First-principles data

With HSE12s, we obtain for the (110) surface of Sr2AuBi (Fm-3m, no. 225) (13.9 Å thick film) a calculated Eg (direct) of 0.338 eV.
Calculations on the (010) surface of BaRh2Si2 (P21/c) (6.6 Å film) with PET-OMAD-S (machine-learned potential) yield a surface energy per unit area of 1.27 J/m2.
With DFT (PBEsol), we obtain for Ba2CaTi3F18 (Immm, no. 71) an energy of mixing ΔE_mix (reference states: BaTiF6 and CaTiF6, both in space group Fm-3m) of 11.76 meV per atom.
Calculations on Hf5ZrN4O6 (Cm, no. 8) with WC (remark: doubtful: it includes the strain energy of another functional's geometry) yield a heat of formation of -3.00 eV/atom.
With rMS-RPBEl, we obtain for the point defect In(Sn) (site 1 of 4) in Sn4GeS4Se (Cm, no. 8) (1/12 substitution) (remark: doubtful: it includes the strain energy of another functional's geometry) a ΔE_sub of 0.26 eV.
With hybrid DFT (HSE06), we obtain for Rb4K2AsP (C2/m, no. 12) an energy of mixing ΔE_mix (reference states: Rb2KAs and Rb2KP, both in space group P63/mmc) of 0.752 meV per atom.
With DFT (PBEsol), we obtain for the (101) surface of Ti2Rh4Ni2B (I4/mmm, no. 139) (13.2 Å thick film) a calculated band gap Eg of 0.00 eV.
With DFT (LDA), we obtain for the point defect W(Nb) in SrNbIr2Al (I-4m2, no. 119) (1/5 substitution) an electronic density of states near the Fermi level (within about 0.4 eV) of 0.801 states/eV per atom.
With DFT (r2SCAN), we obtain for the point defect C(B) in Mo5B2P (Fmmm, no. 69) (1/8 substitution) an electronic density of states near the Fermi level (within about 0.4 eV) of 0.624 states/eV per atom.
With DFT (PBEsol), we obtain for Cd substituting for Fe in Rb3FeO3 (C2/m) (1 in 4) a net μ_spin per cell of 4 μB and a largest local spin magnetic moment μ_spin of 3.388 μB.
With hybrid DFT (HSE06), we obtain for the point defect Co(Al) in B8 AlAs (1/18 substitution) (remark: doubtful: it includes the strain energy of another functional's geometry) a ΔE_sub of 0.96 eV.
With SevenNet-0 (machine-learned potential), we obtain for CaMgSc2Zn4 (R-3m, no. 166) a volume of 19.9 Å^3/atom.
With DFT (PBEsol), we obtain for Sc substituting for Ti (14-fold site) in Ti10Sn7 (P-31m) (1 in 20) a ΔE_sub of -0.06 eV.
Calculations on BeTlBr3 (C2/m, no. 12) with hybrid DFT (HSE06) yield a heat of formation of -1.13 eV/atom.
With TASK, we obtain for TiFe4Au (F-43m) (remark: doubtful) an electronic density of states near the Fermi level (within about 0.4 eV) of 0.614 states/eV per atom, a DOS spin polarization near EF of -59.50 % and a largest local spin magnetic moment μ_spin of 2.612 μB.
With DFT (PBEsol), we obtain for the point defect Cr(Fe) in FeNi6Ag (P4/mmm, no. 123) (1/4 substitution) a largest local spin magnetic moment μ_spin of 2.831 μB.